DFT-r2SCAN run on argutite (GeO2) finished: lattice thermal conductivity in its best direction at 300 K by the Boltzmann equation in r2SCAN = 62.27 W/(m K)
DFT-r2SCAN run on triclinic ordered Hf0.25Zr0.75O2 [P1] finished: lattice thermal conductivity in its best direction at 300 K by the Boltzmann equation in r2SCAN = 8.84 W/(m K)
r2SCAN+rVV10 run on anhydrite (CaSO4) [Cmcm] finished: lattice thermal conductivity in its best direction at 300 K by the Boltzmann equation in r2SCAN = 6.36 W/(m K)
r2SCAN+rVV10 run on triclinic Ga2BaSiSe6 [P1] finished: lattice thermal conductivity in its best direction at 300 K by the Boltzmann equation in r2SCAN = 0.99 W/(m K)
r2SCAN+rVV10 run on monoclinic Mg3SeS2 [Cc] finished: lattice thermal conductivity in its best direction at 300 K by the Boltzmann equation in r2SCAN = 13.98 W/(m K)
DFT-r2SCAN run on Li2Ti3O7 [P21/m] finished: lattice thermal conductivity in its best direction at 300 K by the Boltzmann equation in r2SCAN = 6.85 W/(m K)
DFT-r2SCAN run on LiNbO3-type InFeO3, temperature: 300 (remark: without scattering by spins) finished: lattice thermal conductivity in its best direction at 300 K by the Boltzmann equation in r2SCAN = 11.00 W/(m K), mean lattice thermal conductivity with one isotope of each element at 300 K by the Boltzmann equation in r2SCAN = 10.92 W/(m K), lattice thermal conductivity along a at 300 K by the Boltzmann equation in r2SCAN = 11.00 W/(m K), lattice thermal conductivity along b at 300 K by the Boltzmann equation in r2SCAN = 11.00 W/(m K), lattice thermal conductivity along c at 300 K by the Boltzmann equation in r2SCAN = 10.73 W/(m K)
DFT-r2SCAN run on orthorhombic Ti2Cd3O7 [Cmc21] finished: lattice thermal conductivity in its best direction at 300 K by the Boltzmann equation in r2SCAN = 2.63 W/(m K)
DFT-r2SCAN run on chalcopyrite MgSiAs2 finished: lattice thermal conductivity in its best direction at 300 K by the Boltzmann equation in r2SCAN = 21.37 W/(m K), rise in the lattice thermal conductivity in r2SCAN at 300 K with one isotope of each element = 1.1 %
DFT-r2SCAN run on monoclinic Zr2BaO5 [C2/m] finished: lattice thermal conductivity in its best direction at 300 K by the Boltzmann equation in r2SCAN = 2.36 W/(m K)
r2SCAN+rVV10 run on monoclinic NaSbI4 [C2/m] finished: lattice thermal conductivity in its best direction at 300 K by the Boltzmann equation in r2SCAN = 1.50 W/(m K)
DFT-r2SCAN run on orthorhombic BeZnO2 [Pna21], temperature: 300 finished: lattice thermal conductivity in its best direction at 300 K by the Boltzmann equation in r2SCAN = 24.02 W/(m K), mean lattice thermal conductivity with one isotope of each element at 300 K by the Boltzmann equation in r2SCAN = 24.01 W/(m K), share of the heat-carrying phonons' scattering that is by four-phonon collisions at 300 K by the Boltzmann equation in r2SCAN = 4.2 %, free path beyond which half of the heat is carried at 300 K by the Boltzmann equation in r2SCAN = 200.1 nm, lattice thermal conductivity along a at 300 K by the Boltzmann equation in r2SCAN = 20.73 W/(m K), lattice thermal conductivity along b at 300 K by the Boltzmann equation in r2SCAN = 23.82 W/(m K)
DFT-r2SCAN run on orthorhombic Zn2SrO3 [Cmc21], temperature: 300, grain: 20 finished: lattice thermal conductivity in its best direction at 300 K by the Boltzmann equation in r2SCAN = 5.32 W/(m K), mean lattice thermal conductivity with one isotope of each element at 300 K by the Boltzmann equation in r2SCAN = 4.47 W/(m K), share of the heat-carrying phonons' scattering that is by four-phonon collisions at 300 K by the Boltzmann equation in r2SCAN = 9.3 %, free path beyond which half of the heat is carried at 300 K by the Boltzmann equation in r2SCAN = 13.8 nm, lattice thermal conductivity along a at 300 K by the Boltzmann equation in r2SCAN = 3.40 W/(m K), lattice thermal conductivity along b at 300 K by the Boltzmann equation in r2SCAN = 4.53 W/(m K)
r2SCAN+rVV10 run on HgCd4Te5 [R3m] finished: lattice thermal conductivity in its best direction at 300 K by the Boltzmann equation in r2SCAN = 1.60 W/(m K)
DFT-r2SCAN run on Cu2ZnSiTe2Se2 [C2], temperature: 300 finished: lattice thermal conductivity in its best direction at 300 K by the Boltzmann equation in r2SCAN = 4.39 W/(m K), mean lattice thermal conductivity with one isotope of each element at 300 K by the Boltzmann equation in r2SCAN = 3.93 W/(m K), share of the heat-carrying phonons' scattering that is by four-phonon collisions at 300 K by the Boltzmann equation in r2SCAN = 12.3 %, free path beyond which half of the heat is carried at 300 K by the Boltzmann equation in r2SCAN = 99.0 nm, lattice thermal conductivity along a at 300 K by the Boltzmann equation in r2SCAN = 3.30 W/(m K), lattice thermal conductivity along b at 300 K by the Boltzmann equation in r2SCAN = 4.01 W/(m K)
DFT-r2SCAN run on wurtzite GaAs [P63mc] finished: lattice thermal conductivity in its best direction at 300 K by the Boltzmann equation in r2SCAN = 38.52 W/(m K)
DFT-r2SCAN run on KAlF4 [P21/m] finished: lattice thermal conductivity in its best direction at 300 K by the Boltzmann equation in r2SCAN = 5.09 W/(m K)
DFT-r2SCAN run on trigonal SrGeTeO6 [P312], temperature: 300 finished: lattice thermal conductivity in its best direction at 300 K by the Boltzmann equation in r2SCAN = 12.54 W/(m K), mean lattice thermal conductivity with one isotope of each element at 300 K by the Boltzmann equation in r2SCAN = 10.48 W/(m K), share of the heat-carrying phonons' scattering that is by four-phonon collisions at 300 K by the Boltzmann equation in r2SCAN = 5.0 %, free path beyond which half of the heat is carried at 300 K by the Boltzmann equation in r2SCAN = 35.9 nm, lattice thermal conductivity along a at 300 K by the Boltzmann equation in r2SCAN = 12.54 W/(m K), lattice thermal conductivity along b at 300 K by the Boltzmann equation in r2SCAN = 12.54 W/(m K)
DFT-r2SCAN run on monoclinic NbGaO4 [C2/m] finished: lattice thermal conductivity in its best direction at 300 K by the Boltzmann equation in r2SCAN = 11.04 W/(m K)
DFT-r2SCAN run on rutile ZnF2 [P42/mnm] finished: lattice thermal conductivity in its best direction at 300 K by the Boltzmann equation in r2SCAN = 9.23 W/(m K)
DFT-r2SCAN run on cubic Ga3Sc2La3O12 [Ia-3d] finished: lattice thermal conductivity in its best direction at 300 K by the Boltzmann equation in r2SCAN = 6.62 W/(m K)
DFT-r2SCAN run on rhombohedral In10CaO16 [R3m] finished: lattice thermal conductivity in its best direction at 300 K by the Boltzmann equation in r2SCAN = 5.86 W/(m K)
r2SCAN+rVV10 run on orthorhombic Cd2HgSeS2 [Cmc21] finished: lattice thermal conductivity in its best direction at 300 K by the Boltzmann equation in r2SCAN = 1.15 W/(m K)
DFT-r2SCAN run on tetragonal SnZnCuAgTe4 [I-4], temperature: 300 finished: lattice thermal conductivity in its best direction at 300 K by the Boltzmann equation in r2SCAN = 3.58 W/(m K), mean lattice thermal conductivity with one isotope of each element at 300 K by the Boltzmann equation in r2SCAN = 3.48 W/(m K), share of the heat-carrying phonons' scattering that is by four-phonon collisions in r2SCAN at 300 K = 19.7 %, free path beyond which half of the heat is carried at 300 K by the Boltzmann equation in r2SCAN = 100.6 nm, lattice thermal conductivity along a at 300 K by the Boltzmann equation in r2SCAN = 3.58 W/(m K), lattice thermal conductivity along b at 300 K by the Boltzmann equation in r2SCAN = 3.58 W/(m K)
r2SCAN+rVV10 run on orthorhombic InBiTe [Pnma] finished: lattice thermal conductivity in its best direction at 300 K by the Boltzmann equation in r2SCAN = 4.19 W/(m K)
r2SCAN+rVV10 run on monoclinic InMgAgTe3 [Cm] finished: lattice thermal conductivity in its best direction at 300 K by the Boltzmann equation in r2SCAN = 1.88 W/(m K)
r2SCAN+rVV10 run on rhombohedral GaCdSbS [R3m] finished: lattice thermal conductivity in its best direction at 300 K by the Boltzmann equation in r2SCAN = 12.75 W/(m K)
r2SCAN+D4 run on MoTeSe [P-3m1] finished: lattice thermal conductivity in its best direction at 300 K by the Boltzmann equation in r2SCAN = 31.88 W/(m K)
r2SCAN+rVV10 run on orthorhombic ordered MgSe0.75S0.25 [Pmm2] finished: lattice thermal conductivity in its best direction at 300 K by the Boltzmann equation in r2SCAN = 17.20 W/(m K)
DFT-r2SCAN run on Cu2InAlO4 [P-3m1] finished: lattice thermal conductivity in its best direction at 300 K by the Boltzmann equation in r2SCAN = 21.32 W/(m K), rise in the lattice thermal conductivity in r2SCAN at 300 K with one isotope of each element = 1.4 %
DFT-r2SCAN run on monoclinic double perovskite HoSr2SbO6 finished: lattice thermal conductivity in its best direction at 300 K by the Boltzmann equation in r2SCAN = 3.72 W/(m K)
r2SCAN+rVV10 run on tetragonal ordered Cd0.5Zn0.5GeAs2 [I-4] finished: lattice thermal conductivity in its best direction at 300 K by the Boltzmann equation in r2SCAN = 10.14 W/(m K)